| Compound | Method | Remark | Allen–Feldman thermal conductivity κAF at room temperature [W/(m·K)] | Coefficient of thermal diffusivity at room temperature [mm²/s] |
|---|---|---|---|---|
| melt-quenched amorphous C:H (49 at.% H, mass density 1.536 g cm⁻³) | r2SCAN+rVV10 | a learned potential made the glass; this method failed its lab check; its conductivities tend to be low | 0.689 | 0.390 |